crystal, space group, functional, B_0 [GPa]
monoclinic ordered Y2GaSn0.5Ge1.5, #8, MACE-MPA-0 (machine-learned potential), 69